DFT results

Calculations on orthorhombic CoAgC2 (#38) with MACE-MPA-0 (machine-learned potential) yield a lowest optical phonon at the zone centre (negative if imaginary) of -156.1 cm⁻¹.
Calculations on Ge3Si (P63mc) with GFN1-xTB (tight binding) yield a lowest optical phonon at the zone centre (negative if imaginary) of 43.74 cm⁻¹.